Calculated properties

bond scission of adsorbed CH<sub>3</sub>NHCCH<sub>2</sub> that gives CH<sub>2</sub>CNHCH<sub>2</sub>* and H* on cobalt (0001) by r2SCAN+rVV10//rev-vdW-DF2 (remark: the same calculation in rev-vdW-DF2 missed its lab check) -> activation energy (E<sub>a</sub>) relative to the adsorbed reactant state 1.04 eV
elementary step CH<sub>3</sub>N(CH<sub>3</sub>)CH<sub>2</sub>CNCH<sub>3</sub>* + * → CH<sub>3</sub>NCCH<sub>2</sub>* + N(CH<sub>3</sub>)<sub>2</sub>* on Si-terminated CoSi<sub>2</sub>(111) by optB88-vdW//rev-vdW-DF2 (remark: the same calculation in rev-vdW-DF2 missed its lab check) -> activation energy (E<sub>a</sub>) relative to the adsorbed reactant state 0.72 eV
CHCHCHCH* fragmentation step giving CHCHCH* + CH* on a TiN(100) slab with an N/Ti mixed termination by r2SCAN+rVV10//rev-vdW-DF2 (remark: the same calculation in rev-vdW-DF2 missed its lab check) -> activation energy (E<sub>a</sub>) relative to the adsorbed reactant state 1.97 eV
reaction AlH(N(CH3)3)* → Al(N(CH3)3)* + H* on Al-terminated Al3Ti(110) by r2SCAN+rVV10//rev-vdW-DF2 (remark: the same calculation in rev-vdW-DF2 missed its lab check; the saddle has no imaginary mode on a rigid slab) -> activation energy (E<sub>a</sub>) relative to the adsorbed reactant state 0.58 eV
Al(Me-amd)(C<sub>2</sub>H<sub>5</sub>)(ads) → Al(C<sub>2</sub>H<sub>5</sub>)(ads) + Me-amd(ads) on Al<sub>3</sub>Sc(111) (Al/Sc-terminated), Me-amd: N,N'-dimethylacetamidinate by rev-vdW-DF2 (remark: this method missed its lab check; DFT didn't follow the whole path) -> activation energy (E<sub>a</sub>) relative to the adsorbed reactant state 0.34 eV
reaction AlH2(Cp)* → AlH2* + (Cp)* on Al/Rh-terminated RhAl(110) by rev-vdW-DF2 (remark: this method missed its lab check) -> activation energy (E<sub>a</sub>) relative to the adsorbed reactant state 0.35 eV, TS energy vs. gas-phase reactant -2.97 eV
CHC(O)CCHCHC* fragmentation step giving CCHCHCCO* + CH* on an Rh(211) slab by rev-vdW-DF2 (remark: this method missed its lab check) -> activation energy (E<sub>a</sub>) relative to the adsorbed reactant state 0.92 eV
bond scission of adsorbed AlHF that gives AlH* and F* on ruthenium (0001) by optB88-vdW//rev-vdW-DF2 (remark: the same calculation in rev-vdW-DF2 missed its lab check) -> activation energy (E<sub>a</sub>) relative to the adsorbed reactant state 1.94 eV